Simulation summary

r2SCAN+U predicts that CaTi2O4 [Cmcm, orthorhombic] has a maximum local moment m_max of 0.64 Bohr magnetons, a magnetic polarization J of 0.00 T and an E(lowest non-FM order) − E(FM) of -112 meV per magnetic atom.